First-principles data

compound & case & theory & remark & result \\
\hline
fluorine-terminated rutile SnO$_2$(110) at 9.3 F nm⁻² & ligand transfer F* + Hhfac → hfac* + HF, which hands hfac to a top Sn atom (originally bonded to 5 O and 1 F), surface unit cell of 1.29 nm² & RPBE//r²SCAN+rVV10 & not checked against measurements; its electronic state is in doubt; sensitive to the slab's thickness & reaction energy (from the separated reactants to the separated products) 1.50 eV; desorption energy of the gaseous product -0.01 eV \\
the reaction Mo(CO)2* → Mo(CO)* + CO* on Si-terminated Mo5Si3(110) & - & rev-vdW-DF2 & this method puts whole depositions too far uphill & reaction energy (each species adsorbed separately) 0.00 eV \\
surface reaction SiH$_4$(ads) → SiH$_3$(ads) + H(ads) on Co/Si-terminated CoSi(100) initially covered with CO at 3.4 per nm² & 1.17 nm² surface supercell & rev-vdW-DF2 & not checked against measurements; it may split as it lands & reaction energy (each species adsorbed separately) -0.30 eV \\
CF$_2$C(O)CHC(CF)O* → CC(O)CHC(CF$_2$)O* + F* on Al/Cu-terminated η2-CuAl(001) (axes b < c < a) & - & optB88-vdW//rev-vdW-DF2 & not checked against measurements & reaction energy (each species adsorbed separately) -2.48 eV \\
elementary step *SiFI → *SiI + *F on the Si/Ti-terminated (131) facet of TiSi$_2$ (C54 structure, a < b < c) & - & r²SCAN+rVV10//rev-vdW-DF2 & not checked against measurements & reaction energy (each species adsorbed separately) -0.51 eV \\
the reaction Si3H8* → SiH3SiH2* + SiH3* on Si-terminated NbSi2(10-12) precovered with 7.8 CH3O per nm² & 1.53 nm² cell & r²SCAN+rVV10//rev-vdW-DF2 & not checked against measurements; the surface itself rearranges; an adsorbed state may be short-lived; it may split as it lands; the layer rearranges into a higher form than its reference, and a lower one may exist & reaction energy (each species adsorbed separately) 0.88 eV \\
SiH$_3$Cl* → SiH$_2$Cl* + H* on Mo-precovered, Si-terminated tetragonal MoSi$_2$(112) (19.4 Mo/nm²) & 1.24 nm² surface supercell & RPBE//rev-vdW-DF2 & not checked against measurements; an adsorbed state may be short-lived; it may split as it lands & reaction energy (each species adsorbed separately) -2.24 eV \\
reaction HF* → F* + H* on Si-terminated PtSi(011) (axes b < a < c) precovered with 5.7 F per nm² & 1.58 nm² surface supercell & RPBE//rev-vdW-DF2 & not checked against measurements; the surface itself rearranges; the layer rearranges into a lower form than its reference; an adsorbed state may be short-lived & reaction energy (each species adsorbed separately) -0.30 eV \\
the reaction AlH(CH3)I* → AlH(CH3)* + I* on Al/Cu-terminated θ-CuAl2(101) & - & r²SCAN+rVV10//rev-vdW-DF2 & this method puts whole depositions too far uphill & reaction energy (each species adsorbed separately) -0.08 eV \\
decomposition of adsorbed cyclo[C(CH$_3$)CH(SiI$_2$)CHCHCH] into the adsorbates cyclo[C(CH$_3$)CH(SiI)CHCHCH] and I on ScSi(010) terminated by Sc and Si (unit cell with c < a < b) & - & optB88-vdW//rev-vdW-DF2 & not checked against measurements; an adsorbate has partly split & reaction energy (each species adsorbed separately) -0.11 eV \\
reaction CH3* → CH2* + H* on Si-terminated tetragonal WSi2(112) precovered with 4.8 CH3 per nm² & 1.24 nm² surface supercell & r²SCAN+rVV10//rev-vdW-DF2 & not checked against measurements & reaction energy (each species adsorbed separately) -0.49 eV \\
Si0.5Ge0.5(100)-(2×1), with one F on each dimer atom & etch step (*Ge)(*Si)(*SiF)GeF + F2(g) → (*Ge)(*Si)GeF2 + *SiF2 (F2 breaking the Ge-Si dimer bond), at the Ge that starts bonded to F at 1.75, Si at 2.40, Si at 2.47 and Ge at 2.44 Å, whose 2.47 Å bond breaks, 1.22 nm² cell & r²SCAN+rVV10 & not checked against measurements; one random arrangement of the alloy & reaction energy (from the separated reactants to the product) -7.74 eV \\
vitreous Sc$_2$O$_3$ & reaction Sc-O + HF → Sc-F + H-O of one molecule with one Sc-O bond, one site picked for a low TS, d(Sc–O) = 2.18 Å, CN(attacked Sc) = 7 O, CN(leaving O) = 4 Sc, ∠Sc–O–Sc = 98°, 104°, 143° to the bond & r²SCAN+rVV10 & this method missed its lab check on reaction energies; a learned potential made the glass; other bonds change too; the search is unsure in glasses with a metal; the molecule falls apart with no barrier; the attacked bond doesn't fully break & reaction energy (from the free gas and the empty glass, negative if favourable) -1.31 eV \\
Au(111) whose terrace holds 3.4 F atoms per nm² & etch step *AuF + *F → AuF2(g) (the Au is an adatom, and takes F from the terrace), surface unit cell of 1.16 nm² & rev-vdW-DF2//r²SCAN+rVV10 & not checked against measurements; its electronic state is in doubt; the open-shell product is less sure & reaction energy (to the separated products) 1.63 eV; desorption energy of the gaseous product 2.24 eV \\
the reaction H2* → 2 H* on Ru(0001) precovered with 6.9 CH3 per nm² & 1.02 nm² cell & r²SCAN+rVV10//rev-vdW-DF2 & not checked against measurements & reaction energy (each species adsorbed separately) -0.44 eV \\
hydroxylated HfO$_2$($\bar{1}$11) of the monoclinic phase, with 2.3 terminal and 2.3 bridging OH groups and 2.3 H$_2$O per nm² & reaction O-H* + AlCl3 → O-AlCl2* + HCl (first ligand exchange), 1.31 nm² surface cell & RPBE//r²SCAN+rVV10 & not checked against measurements; other bonds change too & reaction energy (from the separated reactants to the separated products) -0.87 eV; reaction energy (from the separated reactants to the adsorbed products, before desorption) -1.06 eV; desorption energy of the gaseous product 0.19 eV \\
the reaction HfCp(NH)Cl* → Hf(NH)Cl* + (Cp)* on Hf/N-terminated HfN(100) & - & optB88-vdW//rev-vdW-DF2 & this method puts whole depositions too far uphill & reaction energy (each species adsorbed separately) 0.36 eV \\
vitreous Na$_2$Si$_2$O$_5$ & reaction Si-O + HF → Si-F + H-O of one molecule with one Si-O bond, on average for 3 bonds taken as representative & rev-vdW-DF2 on r²SCAN+rVV10 geometries & the same calculation in r2SCAN+rVV10 missed its lab check on reaction energies; a learned potential made the glass; the search is unsure in glasses with a metal & reaction energy (from the free gas and the empty glass, negative if favourable) -0.03 eV \\
elementary step Al(N(CH$_3$)$_2$)(C5H4Et)* -> Al(C5H4Et)* + N(CH$_3$)$_2$* over Al/Ru-terminated RuAl(110) & - & r²SCAN+rVV10//rev-vdW-DF2 & this method puts whole depositions too far uphill; an adsorbate's ring lies on the surface, and has nearly left its metal; the slab's lower magnetic state isn't used & reaction energy (each species adsorbed separately) 0.35 eV \\
cyclo[CH$_2$CH$_2$CH$_2$CHCHCH]* → chd* + H* on Rh(100) & chd: 1,3-cyclohexadiene & rev-vdW-DF2 & not checked against measurements & reaction energy (each species adsorbed separately) -0.39 eV \\
dissociation step Mo(NH$_3$)P(PF$_3$)$_4$(ad) → Mo(NH$_3$)P(PF$_3$)$_3$(ad) + PF$_3$(ad) on β-Mo$_2$N(001) with mixed Mo/N termination & - & optB88-vdW//rev-vdW-DF2 & this method puts whole depositions too far uphill & reaction energy (each species adsorbed separately) -0.77 eV \\
a-Si$_2$N$_2$O slab carrying 1.7 NH$_2$, 3.4 OH and 3.4 NH per nm² of surface & etch step (*NH)2(*O)Si(OH) + HCl(g) → (*NH)2SiCl(OH) + *OH (HCl breaking the Si-O back bond), Si site with initial bond lengths Si-O 1.62, 1.66 Å and Si-N 1.70, 1.73 Å, breaking the 1.66 Å bond, 1.18 nm² cell & HSE06-D3(BJ)//r²SCAN+rVV10 & not checked against measurements; one patch of a glass that a learned potential made; one site of one small amorphous model; the surface is metastable, as it has a lower form & reaction energy (from the separated reactants to the product, at the best site found) -0.35 eV \\
fluorinated α-Al$_2$O$_3$ (0001) surface with an F coverage of 15.3 nm⁻² & ligand transfer F* + Al(C2H5)3 → C2H5* + AlF(C2H5)2, which hands C2H5 to a top Al atom (originally bonded to 3 O and 3 F), surface unit cell of 1.37 nm² & HSE06-D3(BJ)//r²SCAN+rVV10 & not checked against measurements; a surface atom is also pulled from its site; the product has a lower form & reaction energy (from the separated reactants to the separated products) 2.06 eV; desorption energy of the gaseous product 1.89 eV \\
Ge(001)-(2×1) with all other surface sites capped by H & reaction Ga(C2H5)2* → GaH(C2H5)* + C2H4(g) (β-hydride elimination; the group's β H atom goes to the Ga atom that bore the alkyl) at the two atoms of one dimer (Ge-Ga(C2H5)2 and Ge-H), surface cell area 2.56 nm² & ωB97M-V//r²SCAN+rVV10 with a CCSD(T) cluster correction & not checked against measurements & reaction energy (to the separated products) 1.46 eV; reaction energy (to the adsorbed products, before desorption) 0.88 eV; desorption energy of the gaseous product 0.59 eV \\